First-principles data

Calculations on MoSnO$_5$ (space group #38) with PBEsol (remark: doubtful) yield a density of states within about 0.2 eV of the Fermi level of 0.124 states/eV per atom.
Calculations on HgLi$_4$GeO$_4$ (space group #12) with PBEsol yield a lattice constant a of 12.69 Å, a lattice constant b of 2.937 Å, a lattice constant c of 5.895 Å, a density of 5.675 g/cm³, a mean distance to the nearest neighbour of 1.927 Å and a β of the conventional cell of 103.6 °.
With r2SCAN, we obtain for Al3Sn (space group I4/mmm) (remark: doubtful: it includes the strain energy of another functional's geometry) a formation energy of 0.24 eV per atom.
With LDA, we obtain for NiCoFe$_2$ (space group #123) (ε$_{biax}$ = +0.5% in the (001) plane) a magnetic moment of 1.17 μB per atom.